formula	space group	case	method	remark	result
AlB5N6	Amm2	-	rev-vdW-DF2	-	formation energy -1.08 eV/atom
Ga2Al2P3As	Amm2	+1.8% shear strain between [001] and [010]	SCAN	-	computed smallest direct gap 1.749 eV
Cs4V2O5	C2/c	-	PBE+U	-	largest spin moment on one atom 1.800 μB
SbNbO4	Cmmm	-	GGA-PBEsol	-	formation energy -1.98 eV/atom
ordered Sb2S0.5SeTe1.5	-	ultrathin sheet	revPBE+D3(BJ)	doubtful	ionization potential 4.94 eV
anduoite (ruthenium diarsenide)	-	-	GGA-PBEsol	-	shear modulus (Hill average) 114.9 GPa; Young's modulus (Hill average) 281.3 GPa; Poisson's ratio (Hill average) 0.224; longitudinal speed of sound in a polycrystal 6.208 km/s; transverse speed of sound in a polycrystal 3.703 km/s
Li4ZrS3O	Cmc21	-	RPBE	-	electron effective mass 1.91 m_e
FeSeS	Pmn21	(100)-plane biaxial strain: +2.4%	HSE	-	computed smallest direct gap 1.963 eV
Ni2InSb	P21	-	MACE-MPA-0 (machine-learned potential)	-	formation energy -0.04 eV/atom
ordered Sc0.6Al0.4N	Immm	-	GGA-PBE	doubtful: it includes the strain energy of another functional's geometry	formation energy -1.55 eV/atom
antimony sulfide bromide	Pnma	-	rev-vdW-DF2	-	hole mass (harmonic mean over directions) 0.727 m_e
Pb2CdSe3	P-3m1	-	r²SCAN	-	bulk modulus 57 GPa